{"formula": "an O vacancy with added NH near the interface of amorphous Al2O3 on ZnO(11-20)", "case": "0.5 Å into the amorphous Al2O3 from interface 1", "xc": "HISS", "remark": "one site in one model; a metastable level in HSE06; the passivant doesn't stay bonded at the defect; the same calculation in HSE06 missed its lab check", "E(+1/0) − E_V, with E_V of ZnO [eV]": 1.47}